DFT results

Task: estimate the LAK ΔSCF on r2SCAN geometries result for a-InGaZnO₄ at a low density of 5.24 g/cm³ (defect-free, melt-quenched sample 2) (remark: such values missed their lab check; a learned potential made the glass).
Answer: avg. O 1s − In 3d BE separation shift (sample minus In₂O₃ crystal) 0.17 eV, average O 1s − Ga 2p core-level binding energy difference minus that of crystalline β-Ga₂O₃ -0.26 eV and avg. O 1s − Zn 2p BE separation shift (sample minus ZnO crystal) -0.30 eV